At the GGA-PBE level, a two-dimensional crystal of SbVC$_{2}$ (biaxial in-plane strain ε = +1.2%) shows an average nearest-neighbor distance of 2.023 angstrom, a thickness excluding van der Waals radii of 3.379 angstrom, a shortest V–neighbor distance in the first coordination shell of 1.957 angstrom and a longest V bond length in the first coordination shell of 1.977 angstrom.

According to r²SCAN, ordered Mg$_{0.875}$Zn$_{0.125}$O (P2/m, No. 10) (sheared by +2.4% between the [100] and [010] axes) has an average nearest-neighbor distance of 2.085 angstrom, a shortest Zn–neighbor distance in the first coordination shell of 2.113 angstrom and a longest Zn bond length in the first coordination shell of 2.151 angstrom.

At the GGA-PBE level, HfSn2GeO8 (P2/m) (on the lattice of HfTi2GeO8) shows an average nearest-neighbor distance of 1.963 angstrom and an average nearest-neighbor distance at the 6-coordinate Sn site of 2.027 angstrom.

At the GGA-PBEsol level, a two-dimensional crystal of WTeSe (biaxial in-plane strain ε = +0.75%) shows an average nearest-neighbor distance of 2.588 angstrom, a thickness excluding van der Waals radii of 3.744 angstrom, a shortest W–neighbor distance in the first coordination shell of 2.528 angstrom and a longest W bond length in the first coordination shell of 2.712 angstrom.

At the GGA-PBE level, a two-dimensional crystal of BiTaTe$_{2}$Se$_{2}$ shows an average nearest-neighbor distance of 2.697 angstrom, a thickness excluding van der Waals radii of 3.639 angstrom, a lattice parameter along the a axis of 3.879 angstrom, a cell length b of 7.011 angstrom and an average nearest-neighbor distance at the 2-coordinate Te site of 2.857 angstrom.

According to PBE+D3(BJ), Mo$_{3}$VS$_{8}$ (Imm2, No. 44) (+1.5% [001] uniaxial strain, lateral dimensions fixed) has an average nearest-neighbor distance of 2.378 angstrom, a shortest S–neighbor distance in the first coordination shell of 2.340 angstrom and a longest S bond length in the first coordination shell of 2.411 angstrom.

At the GGA-PBE level, W$_{2}$CrO$_{9}$ (Cmmm, No. 65) (at the lattice parameters of W$_{2}$MoO$_{9}$) shows an average nearest-neighbor distance of 1.897 angstrom and an average nearest-neighbor distance at the 6-coordinate Cr site of 1.877 angstrom.

At the GGA-PBEsol level, Pb$_{3}$Si$_{3}$N$_{8}$ (Pm, No. 6) (at the lattice parameters of Ge$_{3}$Si$_{3}$N$_{8}$) shows an average nearest-neighbor distance of 1.789 angstrom and an average nearest-neighbor distance at the 4-coordinate Pb site of 2.072 angstrom.

According to GGA-PBEsol, In$_{2}$GaSe$_{3}$ (P$\bar{3}$m1, No. 164) (at the lattice parameters of In$_{2}$GaTe$_{3}$) has an average nearest-neighbor distance of 2.946 angstrom and an average nearest-neighbor distance at the 6-coordinate Se site of 3.020 angstrom.

At the r²SCAN level, La$_{4}$BiSb$_{3}$ (Pm$\bar{3}$m, No. 221) (-2.25% [001] uniaxial strain, lateral dimensions fixed) shows an average nearest-neighbor distance of 3.219 angstrom, a shortest Bi–neighbor distance in the first coordination shell of 3.219 angstrom and a longest Bi bond length in the first coordination shell of 3.293 angstrom.

According to GGA-PBE, ordered ZnSe$_{0.5}$Te$_{0.5}$ (P3m1, No. 156) (under biaxial strain of +2% in the (10$\bar{1}$0) plane, other dimensions fixed) has an average nearest-neighbor distance of 2.567 angstrom, a shortest Te–neighbor distance in the first coordination shell of 2.651 angstrom and a longest Te bond length in the first coordination shell of 2.724 angstrom.

At the r²SCAN level, Sr$_{2}$SO (P4/mmm, No. 123) (at the lattice parameters of Ba$_{2}$SO) shows an average nearest-neighbor distance of 3.034 angstrom and an average nearest-neighbor distance at the 6-coordinate Sr site of 3.035 angstrom.

At the GGA-PBE level, Sn$_{2}$PbSi$_{5}$ (Pm, No. 6) (at the lattice parameters of Sn$_{2}$GeSi$_{5}$) shows an average nearest-neighbor distance of 2.409 angstrom and an average nearest-neighbor distance at the 4-coordinate Pb site of 2.648 angstrom.

According to PBE+D3(BJ), HfReS$_{2}$Se$_{2}$ (P$\bar{6}$m2, No. 187) (at the lattice parameters of MoReS$_{2}$Se$_{2}$) has an average nearest-neighbor distance of 2.499 angstrom and an average nearest-neighbor distance at the 6-coordinate Hf site of 2.609 angstrom.

According to GGA-PBEsol, barium titanate (Pm$\bar{3}$m, No. 221) (at the lattice parameters of PbTiO$_{3}$) has an average nearest-neighbor distance of 2.124 angstrom and an average nearest-neighbor distance at the 12-coordinate Ba site of 2.774 angstrom.

According to LDA, a two-dimensional crystal of nickel phosphorus trisulfide (biaxial in-plane strain ε = +3%) (remark: doubtful) has an average nearest-neighbor distance of 2.122 angstrom, a thickness excluding van der Waals radii of 2.788 angstrom, a shortest Ni–neighbor distance in the first coordination shell of 2.356 angstrom and a longest Ni bond length in the first coordination shell of 2.356 angstrom.

At the GGA-PBE level, ordered TiGa$_{0.5}$Al$_{0.5}$ (Pmmm, No. 47) (under biaxial strain of +2% in the (001) plane, other dimensions fixed) shows an average nearest-neighbor distance of 2.811 angstrom, a shortest Ga–neighbor distance in the first coordination shell of 2.813 angstrom and a longest Ga bond length in the first coordination shell of 2.881 angstrom.

At the GGA-PBE level, cadmium gallium telluride (I$\bar{4}$, No. 82) (at the lattice parameters of CdIn$_{2}$Te$_{4}$) shows an average nearest-neighbor distance of 2.751 angstrom and an average nearest-neighbor distance at the 4-coordinate Ga site of 2.722 angstrom.

At the GGA-PBE level, Sc6AlInN8 (P2/m) (+1% uniaxial strain along [010], other dimensions held) shows an average nearest-neighbor distance of 2.215 angstrom, a shortest In–neighbor distance in the first coordination shell of 2.271 angstrom and a longest In bond length in the first coordination shell of 2.305 angstrom.

According to GGA-PBEsol, CuAu-ordered Ga$_{0.5}$Al$_{0.5}$N (under biaxial strain of +3% in the (110) plane, other dimensions fixed) has an average nearest-neighbor distance of 1.947 angstrom, a shortest N–neighbor distance in the first coordination shell of 1.933 angstrom and a longest N bond length in the first coordination shell of 1.987 angstrom.

According to GGA-PBE, WMo$_{2}$Si$_{6}$ (C222, No. 21) (under biaxial strain of -4.5% in the (001) plane, other dimensions fixed) has an average nearest-neighbor distance of 2.517 angstrom, a shortest Mo–neighbor distance in the first coordination shell of 2.534 angstrom and a longest Mo bond length in the first coordination shell of 2.569 angstrom.

According to PBE+D3(BJ), TiVS3Se (P3m1) (on the lattice of TiMoS3Se) has an average nearest-neighbor distance of 2.408 angstrom and an average nearest-neighbor distance at the 6-coordinate V site of 2.379 angstrom.

According to GGA-PBE, PdPtNi$_{2}$ (P4mm, No. 99) (at the lattice parameters of CoPtNi$_{2}$) has an average nearest-neighbor distance of 2.473 angstrom and an average nearest-neighbor distance at the 12-coordinate Pd site of 2.655 angstrom.

At the GGA-PBE level, Sc$_{3}$LaO$_{6}$ (R3, No. 146) (at the lattice parameters of Sc$_{3}$InO$_{6}$) shows an average nearest-neighbor distance of 2.068 angstrom and an average nearest-neighbor distance at the 6-coordinate La site of 2.461 angstrom.